When Bi₂O₁₀S₃ (C2/c, No. 15) (keeping the Bi₂Se₃O₁₀ lattice) is calculated with r2SCAN, the average nearest-neighbor distance is 1.613 Å and the average distance from the S site to its first coordination shell is 1.525 Å.

When PbZrO3 (P4mm) (on the lattice of PbSnO3) is calculated with r2SCAN, the average nearest-neighbor distance is 2.121 Å and the average Zr-site bond length (6 nearest neighbors) is 2.063 Å.

When iodine pentafluoride (IF₅) (Cmc2₁, No. 36) (+3% biaxial (001) strain at constant perpendicular cell length) is calculated with HSE06+D3, the average nearest-neighbor distance is 1.863 Å, the smallest first-neighbour distance of fluorine is 1.817 Å and the longest F bond length in the first coordination shell is 1.911 Å.

We ran r2SCAN on Al3Ni4 (I4/mmm) (on the lattice of Ti3Ni4) and found that its average nearest-neighbor distance is 2.480 Å and its average distance from the Al site to its first coordination shell is 2.727 Å.

When Mg2Ir2Ga3 (C2/m) (+2.4% biaxial strain in the (001) plane, other dimensions held) is calculated with r2SCAN, the average nearest-neighbor distance is 2.598 Å, the smallest first-neighbour distance of magnesium is 2.798 Å and the longest Mg bond length in the first coordination shell is 3.455 Å.

When Sn₄V (I4̄2m, No. 121) (+2% strain along the [100] axis, no transverse cell relaxation) is calculated with PBEsol, the average nearest-neighbor distance is 2.737 Å, the smallest first-neighbour distance of vanadium is 2.737 Å and the longest V bond length in the first coordination shell is 2.754 Å.

When NbP₂Si₂Ta (Pm, No. 6) (keeping the TaNbAs₂P₂ lattice) is calculated with PBEsol (remark: doubtful: a control may not isolate what it is meant to, or may not be quite as described), the average nearest-neighbor distance is 2.530 Å and the average distance from the Si site to its first coordination shell is 2.947 Å.

We ran r2SCAN on N₄Ti₃V (Cmmm, No. 65) (-2.25% biaxial (001) strain at constant perpendicular cell length) and found that its average nearest-neighbor distance is 2.056 Å, its smallest first-neighbour distance of titanium is 2.057 Å and its longest Ti bond length in the first coordination shell is 2.085 Å.